DFT results

r2SCAN+rVV10 gives C6H6CeNO8S (P-1) a nearest neighbours (Ce–O) of 2.40 Å. r2SCAN+rVV10 predicts that the ruthenium rhodium antimonide RuRhSb6 (C2/m, #12) has a nearest neighbours (Ru–Sb) of 2.61 Å and a nearest neighbours (Rh–Sb) of 2.63 Å. r2SCAN gives Ag5Au6Ga (Immm) a nearest neighbours (Au–Ga) of 2.77 Å, a nearest neighbours (Ag–Au) of 2.84 Å and a nearest neighbours (Ag–Ag) of 2.89 Å. r2SCAN gives Sc6Si2Bi (Immm, #71) a nearest neighbours (Si–Si) of 2.40 Å, a nearest neighbours (Sc–Si) of 2.68 Å and a nearest neighbours (Sc–Bi) of 3.03 Å.